DFT results

Compound, Symmetry, Functional, Result
K₂Cu₂ThS₄ (potassium copper thorium sulfide), "C2/m, #12", r2SCAN shifted to the HSE06 gap, refractive index at 589 nm normal to the ab plane 2.31; refractive index n along [010] at λ = 589 nm 2.52; refractive index at 589 nm for light polarized along a 2.63
Rb₂Ag₂NpS₄ (rubidium silver neptunium sulfide), "C2/m, #12", r2SCAN+rVV10 shifted to the HSE06 gap, refractive index at 589 nm nearly normal to the ab plane 2.35; refractive index n along [010] at λ = 589 nm 2.60; index of refraction at 10° to the a-axis for a wavelength of 589 nm 2.89